Computed values

## monoclinic GeSiN₂O (space group Cc, No. 9)
DFT (PBE) results
mean electronic relative permittivity: 3.707
long-wavelength refractive index (mean over directions): 1.925

## trigonal PbGeCTe (space group P3m1, No. 156), ultrathin sheet, thickness of 3 layers
MS2 results
computed band gap: 0.00 eV

## zinc blende ZnSe, (1 1 0) slab, 10.0 Å thick
PBE0@PBE results
computed band gap: 3.53 eV
lab value: ZnSe (F-43m): band gap 2.7 eV (p-type)

## monoclinic ScBi₂SbTe₆ (space group Cm, No. 8)
PET-MAD-S 1.6+D3(BJ) (machine-learned potential) results
shear modulus (Hill average): 18.37 GPa
Young's modulus (Hill average): 45.85 GPa
Poisson's ratio (Hill average): 0.248

## orthorhombic hafnium titanate (space group Pmma, No. 51), (1 0 0) slab, 5.8 Å thick
HSE06 hybrid DFT results
electron affinity: 3.72 eV

## beta-silicon nitride (space group P6₃/m, No. 176), (0001) slab, 5.9 Å thick
WC results
surface energy: 2.89 J/m²
lab value: Si3N4 (phase not stated): mean surface energy 1.8 J/m² (powder, clean, not oxidised)

## orthorhombic Ba₂SnPbHf₄O₁₂ (space group Pmm2, No. 25)
MACE-MPA-0 (machine-learned potential) results
volume: 14.8 Å³ per atom

## Si2CO6 (space group C2), B substituting for C, 1 in 6
DFT (PBEsol) results
net spin moment of the cell: 1 μB
largest spin moment on one atom: 0.143 μB